DFT results

DFT-r2SCAN gives Ru2TaLi (Fm-3m) (on the lattice of LiWRu2) an incompressibility of 233 GPa.
MACE-MPA-0 (machine-learned potential) gives ZnCu2MgO4 (Pm) an incompressibility of 123 GPa.
r²SCAN+D4 predicts that Al4P3As (Amm2) has an incompressibility of 89 GPa.
SevenNet-l3i5 (machine-learned potential) gives Cu2CaSrS4 (P4/mmm) an incompressibility of 63 GPa.
PET-MAD-S 1.6 (machine-learned potential) gives Al2YScN4 (Pm) an incompressibility of 156 GPa.
MACE-MPA-0 (machine-learned potential) predicts that Cd3MnO4 (P4/mmm) has an incompressibility of 132 GPa.
DFT-PBEsol predicts that trigonal Te (P3121) has an incompressibility of 37 GPa. Experiment gives Te (P3121) a bulk modulus of 23 GPa (measurement temperature between 1 and 300 K).
DFT-PBE predicts that fcc Ag has an incompressibility of 91 GPa. As measured, it has a bulk modulus of 105 GPa.
MACE-MPA-0 (machine-learned potential) predicts that CuPt-ordered GaInAs2 (R3m) has an incompressibility of 53 GPa.
PET-MAD-S 1.6 (machine-learned potential) predicts that In4PSb3 (P-4m2) has an incompressibility of 48 GPa.
DFT-PBE predicts that SiGeO4 (Cmmm) has an incompressibility of 229 GPa.
SevenNet-0 (machine-learned potential) predicts that Cu2PbSnTe4 (I-4) has an incompressibility of 36 GPa.